Simulation summary

Within r²SCAN, an In atom (bonded to 4 O and 1 H; to 5 O without the defect; 1.88 Å from the defect) at interstitial H (charge -1; as H on metal; nearest metals Ga at 1.8 Å, In at 1.9 Å, Ga at 2.7 Å, Zn at 3.0 Å and In at 3.1 Å) in amorphous-phase InGaZnO4 (remark: such values missed their lab check, which had only other elements; a learned potential made the glass; usually not the lowest form at this charge) is found to have a quadrupole coupling constant C_Q of ¹¹⁵In of -206 MHz and an EFG asymmetry parameter η of 0.34.